We ran HSE06 on ZrWAlC [P-3m1, No. 164] and found that its DOS within ~0.2 eV of EF is 0.247 states/eV per atom. When HfIn2Tl [I-4m2, No. 119] is calculated with r2SCAN+SOC, the DOS within ~0.2 eV of EF is 0.334 states/eV per atom and the average band velocity magnitude at EF is 7.119 10⁵ m/s. When MoTaAlC [P-6m2] is calculated with PBEsol, the DOS within ~0.2 eV of EF is 0.420 states/eV per atom, the G_VRH is 130.7 GPa, the Young's modulus E in the Hill approximation is 322.5 GPa, the elastic constant C11 is 361.1 GPa, the elastic constant C12 is 86.96 GPa and the elastic constant C13 is 147.8 GPa. We ran PBEsol on NbV5Sn2 [P-4m2, No. 115] and found that its DOS within ~0.2 eV of EF is 1.291 states/eV per atom, its elastic constant C11 is 278.0 GPa, its elastic constant C12 is 121.5 GPa, its elastic constant C13 is 121.4 GPa, its elastic constant C33 is 287.1 GPa and its elastic constant C44 is 0.13 GPa. When MgSc2Ga [Fm-3m, No. 225] is calculated with HSE03, the DOS within ~0.2 eV of EF is 0.519 states/eV per atom and the average band velocity magnitude at EF is 3.924 10⁵ m/s. When MgIr3 [Imm2, No. 44] is calculated with r2SCAN, the DOS within ~0.2 eV of EF is 0.445 states/eV per atom and the average band velocity magnitude at EF is 5.829 10⁵ m/s. We ran r2SCAN on Ni2Cu3 [C2/m, No. 12] and found that its DOS within ~0.2 eV of EF is 0.736 states/eV per atom, its intraband plasma frequency ωp (isotropic average) is 4.739 eV and its ⟨ρλ⟩ (orientational average) is 10.19 10⁻¹⁶ Ω m². When La2Co4Ge3As [Amm2, No. 38] is calculated with r2SCAN, the DOS within ~0.2 eV of EF is 0.587 states/eV per atom, the spin polarization near EF is -0.49 % and the largest single-site spin moment (m_max) is 0.991 μB. We ran vdW-DF-cx on MoRu [Pm-3m, No. 221] (on the lattice of VRu) and found that its DOS within ~0.2 eV of EF is 1.849 states/eV per atom and its average band velocity magnitude at EF is 3.758 10⁵ m/s. We ran r2SCAN+SOC on AgAl [Cmme, No. 67] (remark: doubtful) and found that its DOS within ~0.2 eV of EF is 0.231 states/eV per atom. When ScBr2I [P63/mmc, No. 194] is calculated with TPSS, the DOS within ~0.2 eV of EF is 0.767 states/eV per atom. We ran WC on MgPtZn [Pm] and found that its DOS within ~0.2 eV of EF is 0.301 states/eV per atom. When La4CuIn [P4/mmm] is calculated with HSE03 (remark: doubtful: it relaxed to a cell whose proportions differ from the given one's by over 8%), the DOS within ~0.2 eV of EF is 1.008 states/eV per atom. We ran PBEsol on Ag2Pd3Sn2 [R3m, No. 160] (on the lattice of Mg2Pd3Sn2) and found that its DOS within ~0.2 eV of EF is 0.315 states/eV per atom. When Mg2RhAu4 [I4/mmm, No. 139] is calculated with TM, the DOS within ~0.2 eV of EF is 0.339 states/eV per atom. We ran LDA (VWN) on MoIr2Zn [P4/mmm, No. 123] and found that its DOS within ~0.2 eV of EF is 0.526 states/eV per atom and its average band velocity magnitude at EF is 6.211 10⁵ m/s.